DFT results

Q: What does DFT-r2SCAN give for TiZrEuSrO$_6$ [F$\bar{4}$3m, cubic]?
A: The Sr 4d projected DOS at the Fermi level (states/eV per Sr atom) is 0.001, the Eu 5d projected DOS at the Fermi level (states/eV per Eu atom) is 0.002, the Eu 4f projected DOS at the Fermi level (states/eV per Eu atom) is 0.72, the Zr 4d projected DOS at the Fermi level (states/eV per Zr atom) is 0.007, the Ti 3d projected DOS at the Fermi level (states/eV per Ti atom) is 0.015 and the O 2p projected DOS at the Fermi level (states/eV per O atom) is 0.002.

Q: What does DFT-r2SCAN give for CaSr$_2$SbO$_6$ [P2$_1$/c, monoclinic]?
A: The net magnetization is 0.10 μB per atom.